Computed values

[r²SCANh] B1 PbS: E_f = -0.66 eV/atom [lab value: formation enthalpy = -100 kJ/mol (298 K)]